DFT results

Within rev-vdW-DF2, Mg$_2$YPd$_5$ in I4/mmm, No. 139 is found to have a N(E) within ~0.4 eV of E$_F$ of 0.337 states/eV per atom.

Fe-site Cr (Cr$_{Fe}$) (8-fold site) in Fe$_5$Al$_6$ in C2/m, No. 12 (1 in 15) was studied in vdW-DF2, where its N(E) within ~0.4 eV of E$_F$ equals 0.976 states/eV per atom, its spin polarisation in the vicinity of the Fermi level equals -33.33 %, its total spin magnetic moment of the cell equals 10.9 μB and its largest local magnetic moment (spin contribution) equals 2.429 μB.

Sn-site Mo (Mo$_{Sn}$) in fluorite-type PtSn$_2$ (1 in 16) was studied in DFT-r2SCAN, where its N(E) within ~0.4 eV of E$_F$ equals 0.364 states/eV per atom, its spin polarisation in the vicinity of the Fermi level equals 10.35 %, its total spin magnetic moment of the cell equals 1.729 μB and its largest local magnetic moment (spin contribution) equals 1.674 μB.

Within AM05, Ti$_8$Nb$_2$C$_7$N in Cc, No. 9 (far pair) is found to have a N(E) within ~0.4 eV of E$_F$ of 0.385 states/eV per atom.

Al substituting for In (next to 4 S) in In6Se3S5 in R3m (1 in 12) was studied in DFT-PBEsol, where its N(E) within ~0.4 eV of E$_F$ equals 0.236 states/eV per atom.

Within MS-B86bl, YCuSi in Pmmm, No. 47 is found to have a N(E) within ~0.4 eV of E$_F$ of 0.453 states/eV per atom.

Within DFT-r2SCAN, Au6Ag5Ge in Immm is found to have a N(E) within ~0.4 eV of E$_F$ of 0.292 states/eV per atom.

Within DFT-HSE06, NbAl$_2$W$_{12}$ in I4/m, No. 87 is found to have a N(E) within ~0.4 eV of E$_F$ of 0.356 states/eV per atom and a formation energy referenced to the I4/m phases of AlW$_4$ and NbW$_4$ of 16.00 meV per atom.

Within GAM, TaWS$_4$ in R3m, No. 160 is found to have a N(E) within ~0.4 eV of E$_F$ of 0.342 states/eV per atom.

A neutral Pt vacancy defect (Vac$_{Pt}$) in PtInF$_6$ in P$\bar{1}$, No. 2 (32-atom cell) was studied in r2SCAN+D3(BJ), where its N(E) within ~0.4 eV of E$_F$ equals 0.000 states/eV per atom.

Zr-site Hf (Hf$_{Zr}$) (8-fold site) in Zr$_4$MnRh$_3$ in P4/mmm, No. 123 (1 in 16) was studied in vdW-DF-C09, where its N(E) within ~0.4 eV of E$_F$ equals 0.788 states/eV per atom.

Within r2SCAN+SOC, Sc-site Ta (Ta$_{Sc}$) in ScPdIn$_5$ in P4/mmm, No. 123 (1 in 4) is found to have a N(E) within ~0.4 eV of E$_F$ of 0.415 states/eV per atom.

Within DFT-PBEsol, a neutral Zr vacancy defect (Vac$_{Zr}$) (site 1 of 4) in Zr$_7$C$_3$N$_4$ in C2/m, No. 12 (42-atom cell) is found to have a N(E) within ~0.4 eV of E$_F$ of 0.240 states/eV per atom.

Within DFT-PBEsol, Nb$_2$Au in P4/nmm, No. 129 is found to have a N(E) within ~0.4 eV of E$_F$ of 0.815 states/eV per atom.

Co$_2$PtNi$_8$ in C2/m, No. 12 was studied in DFT-HSE06 (remark: doubtful: the cells may be in different spin or electronic states, so their differences needn't come from the stated change), where its N(E) within ~0.4 eV of E$_F$ equals 0.366 states/eV per atom, its spin polarisation in the vicinity of the Fermi level equals -42.87 % and its largest local magnetic moment (spin contribution) equals 2.146 μB.

Mo substituting for In in PdIn in Pm-3m (1 in 16) was studied in DFT-PBEsol, where its N(E) within ~0.4 eV of E$_F$ equals 0.424 states/eV per atom, its spin polarisation in the vicinity of the Fermi level equals -2.91 %, its total spin magnetic moment of the cell equals 2.937 μB and its largest local magnetic moment (spin contribution) equals 1.963 μB.

Within DFT-r2SCAN, Sn$_4$Cd$_2$Te$_5$S in Cmmm, No. 65 is found to have a N(E) within ~0.4 eV of E$_F$ of 0.154 states/eV per atom.

Within BLYP, Au$_3$Zn$_8$ in C2/m, No. 12 is found to have a N(E) within ~0.4 eV of E$_F$ of 0.236 states/eV per atom.

Within DFT-PBEsol, Hf$_2$Fe$_3$Pt in P6$_3$/mmc, No. 194 (remark: doubtful) is found to have a N(E) within ~0.4 eV of E$_F$ of 0.962 states/eV per atom and a largest local magnetic moment (spin contribution) of 1.566 μB.

Within DFT-PBEsol, a neutral H interstitial in V2Pd in Fd-3m (24-atom cell) is found to have a N(E) within ~0.4 eV of E$_F$ of 0.911 states/eV per atom.

Mg$_7$TiH$_{16}$ in Fm$\bar{3}$m, No. 225 was studied in mBEEF, where its N(E) within ~0.4 eV of E$_F$ equals 0.033 states/eV per atom and its largest local magnetic moment (spin contribution) equals 1.269 μB.

Sr-site Y (Y$_{Sr}$) in infinite-layer SrCuO$_2$ (1 in 8) was studied in BEEF-vdW, where its N(E) within ~0.4 eV of E$_F$ equals 0.175 states/eV per atom.

Within DFT-r2SCAN, V substituting for Mo in Ta3MoAsP3 in Amm2 (16.7% V) is found to have a N(E) within ~0.4 eV of E$_F$ of 0.311 states/eV per atom.

A neutral Rh vacancy defect (Vac$_{Rh}$) in Hf$_2$TiRh$_2$NiAl$_3$ in Amm2, No. 38 (27-atom cell) was studied in DFT-r2SCAN, where its N(E) within ~0.4 eV of E$_F$ equals 0.534 states/eV per atom.